r2SCAN run on HfMo₃O₆ (hafnium molybdenum oxide) [No. 10] finished: decomposition energy (negative if stable) = 100 meV atom⁻¹, cohesive energy per atom = 6.34 eV atom⁻¹
r2SCAN run on Mg2TiNbO5N [P1] finished: decomposition energy (negative if stable) = 57 meV atom⁻¹, cohesive energy per atom = 6.11 eV atom⁻¹
r2SCAN+U run on NiFe2SiO6 [P-1] finished: decomposition energy (negative if stable) = 46 meV atom⁻¹
r2SCAN+rVV10 run on Zn₃SnSe₅ (zinc tin selenide) [No. 156] finished: decomposition energy (negative if stable) = 19 meV atom⁻¹
r2SCAN+rVV10 run on Cs₈CrO₅(N₃)₃F [No. 1] finished: decomposition energy (negative if stable) = 27 meV atom⁻¹